DFT results

We ran r2SCAN on NdNiAl4 (space group Cmcm) (remark: 4f moments left out) and found that its net moment is 0.00 μB per atom.

We ran r2SCAN on tetragonal Ba2GdNbO6 (space group I4/m, tetragonal) (remark: the magnetic order is undecided) and found that its net moment is 0.70 μB per atom.

We ran PBEsol on PbCl2-type ZrSb2 and found that its net moment is 0.00 μB per atom.

We ran r2SCAN on tetragonal TmNi2Si2 (space group I4/mmm, tetragonal) (remark: 4f moments left out) and found that its net moment is 0.00 μB per atom.